DFT results

Q: What does revPBE give for the (001) surface of Te11Se (space group C2) (5.9 Å film)?
A: The ionisation energy is 4.3 eV.

Task: estimate the DFT-LDA result for the (010) surface of Al2PSb (space group Cm) (8.3 Å film).
Answer: ionisation energy 5.3 eV

Task: estimate the DFT-LDA result for the (11-20) surface of wurtzite MgTe (space group P63mc) (9.1 Å film).
Answer: ionisation energy 6.2 eV

Q: What does r2SCAN meta-GGA give for diamond cubic Si(111) surface (space group No. 227) (H-passivated thin film, t = 15.8 Å)?
A: The ionisation energy is 4.9 eV.